First-principles data

* MgNbPt6 [P4/mmm]: r²SCAN L* value 82, redness (a*) -3, colour coordinate b* -4, C* 5
* BaW4O12 [Im-3m]: r²SCAN+U L* value 24, redness (a*) 43, colour coordinate b* -21, C* 48
* Mg5Pt4Sn [P4/mmm]: r²SCAN L* value 88, redness (a*) -1, colour coordinate b* 5, C* 5
* intermetallic Sr2Pt4SnBi3 [P-4m2]: r²SCAN+rVV10 L* value 78, redness (a*) 0.00, colour coordinate b* 13, C* 13
* SrIrIn3Ga [Pmma]: r²SCAN L* value 82, redness (a*) -1, colour coordinate b* 2, C* 2
* intermetallic Y2CuAl [Fm-3m]: r²SCAN L* value 74, redness (a*) 3, colour coordinate b* 1, C* 3
* intermetallic Mg3In4Sn4 [C2/m]: r²SCAN L* value 92, redness (a*) -1, colour coordinate b* -1, C* 2
* Ti3PdN [Imma]: r²SCAN L* value 76, redness (a*) 3, colour coordinate b* 2, C* 3
* SiAs2Te4 [R-3m]: r²SCAN+rVV10 L* value 90, redness (a*) -2, colour coordinate b* -3, C* 4
* Ti3FeCo2 [P4/mmm]: r²SCAN L* value 77, redness (a*) 2, colour coordinate b* -1, C* 2
* intermetallic MgZr3 [I4/mmm]: r²SCAN L* value 81, redness (a*) -2, colour coordinate b* 3, C* 4
* tantalum carbide (Ta4C3) [R3m]: r²SCAN L* value 78, redness (a*) 3, colour coordinate b* 6, C* 7
* Ca3NiC4 [C2/m]: r²SCAN L* value 57, redness (a*) -2, colour coordinate b* -2, C* 3
* Ca4MgZn2 [R-3m]: r²SCAN L* value 77, redness (a*) 4, colour coordinate b* 2, C* 5
* intermetallic La3In4Al2 [C2/m]: r²SCAN L* value 80, redness (a*) 2, colour coordinate b* 6, C* 6